First-principles data

We ran AM05 on orthorhombic niobium vanadium nitride NbVN$_{2}$ (Pmm2) (under biaxial strain of +0.8% in the (001) plane) and found that its DOS within ~0.2 eV of E$_{F}$ is 0.133 states/eV per atom.

When Au2GaAl3 (Pmmm) (at 3 GPa) is calculated with WC, the DOS within ~0.2 eV of E$_{F}$ is 0.382 states/eV per atom.